Simulation summary

At the DFT-r2SCAN level, a Sc substitutional (Sc_Nb) in bcc Nb (remark: the same calculation in PBEsol missed its lab check) shows an isotropic elastic dipole (positive for lattice expansion) of 4.4 eV.
At the DFT-r2SCAN level, Hf on Ta's site in rock-salt TaC [Fm-3m] (remark: not checked against measurements) shows an isotropic elastic dipole (positive for lattice expansion) of 4.8 eV.
According to DFT-PBEsol, interstitial Ar in CaF2 [Fm-3m] (in the lowest form on its migration path) (remark: not checked against measurements) has a diagonal component of the isotropic elastic dipole tensor, P11 = P22 = P33 (charge state 0, positive for lattice expansion) of 11.4 eV.
At the DD-r2SCAN level, vanadium at an interstitial site in diamond-cubic Ge (global-minimum configuration found for each charge state) shows a one third of the trace of the isotropic elastic dipole tensor, Tr(P)/3, in the +2 charge state with the Fermi energy at the valence-band edge (positive if the defect expands the lattice) of 6.6 eV.